DFT results

- potassium vanadium antimonide (KV3Sb5) in #191, Vac_V (q = 0) center, 27-atom cell: r²SCAN mean outward NN displacement Δr around the defect -0.018 Å, maximum host-atom displacement 0.159 Å
- Hf5C4N in #12, N_C (q = 0) center (site 2 of 2), 30-atom cell: r²SCAN mean outward NN displacement Δr around the defect 0.014 Å, maximum host-atom displacement 0.024 Å
- HfMnIr2 in #47, V_Ir (q = 0) center (site 2 of 2), 32-atom cell: r²SCAN mean outward NN displacement Δr around the defect -0.022 Å, maximum host-atom displacement 0.056 Å
- Ag2Cu5Al5 in #156, V_Ag (q = 0) center (next to 9 Ag and 3 Al), 48-atom cell: r²SCAN mean outward NN displacement Δr around the defect -0.027 Å, maximum host-atom displacement 0.070 Å
- TaW2Mo3C3 in #8, V_Mo (q = 0) center (site 2 of 3), 27-atom cell: GGA-PBEsol mean outward NN displacement Δr around the defect -0.039 Å, maximum host-atom displacement 0.061 Å
- PdAl6Ge2 in #157, Ge_Al (q = 0) center (11-fold site), 27-atom cell: GGA-PBEsol mean outward NN displacement Δr around the defect 0.027 Å, maximum host-atom displacement 0.091 Å
- Sr2CaPd3Sb4 in #115, V_Sb (q = 0) center (site 3 of 3), 30-atom cell: r²SCAN mean outward NN displacement Δr around the defect -0.006 Å, maximum host-atom displacement 0.472 Å
- Pt2Ni2Cu2Al9 in #164, V_Al (q = 0) center (next to 6 Al, 4 Cu and 1 Pt), 45-atom cell: r²SCAN mean outward NN displacement Δr around the defect -0.049 Å, maximum host-atom displacement 0.182 Å